Computed values

r²SCAN+rVV10 predicts that Ca5Po4Se (Immm) has a me* of 0.41 m_e.

r²SCAN predicts that SbBO4 (No. 141) has a me* of 0.31 m_e.

r²SCAN+rVV10 predicts that C13H9ClO2 (No. 2) has a me* of 7.20 m_e.

r²SCAN+rVV10 predicts that C24H20Cl2CuN4O4 (No. 2) has a me* of 17.00 m_e.

r²SCAN+U predicts that MnCd2SrF8 (No. 82) has a me* of 0.49 m_e.

Measurements on PbS (halite, Fm-3m) find an electron mass of 0.16 m_e (density-of-states). r²SCAN+rVV10 gives PbS (No. 11) a me* of 0.28 m_e.

r²SCAN+rVV10 gives In4Mn4Se5S5 (No. 8) a me* of 0.19 m_e.

r²SCAN+rVV10 predicts that NpCuNaTe3 (No. 63) has a me* of 3.60 m_e.

r²SCAN+rVV10 predicts that Nd(NO3)(SO4)·3H2O (No. 11) has a me* of 5.70 m_e.

r²SCAN predicts that MoYN3 (No. 63) has a me* of 0.91 m_e.

r²SCAN+rVV10 predicts that InAuSe2 (No. 5) has a me* of 0.36 m_e.

r²SCAN+U predicts that FeSO3 (No. 62) has a me* of 5.80 m_e.

r²SCAN+U predicts that Ta2CrZn2O8 (No. 2) has a me* of 4.40 m_e.

r²SCAN gives RbCaF3 (Pm-3m) a me* of 0.52 m_e.

r²SCAN predicts that Ca6N3I2Br (No. 164) has a me* of 0.61 m_e.

r²SCAN+rVV10 predicts that C11H15N5O3 (No. 2) has a me* of 10.00 m_e.